Computed values

HSE06 run on CaY2ThO6 (space group P-3m1) finished: calculated minimum direct energy gap = 5.87 eV, density = 6.42 g/cm3, decomposition energy (negative if stable) = 112 meV atom⁻¹
r2SCAN run on LaYB4 (space group P6/mmm) finished: magnetic moment = 0.0 μB/atom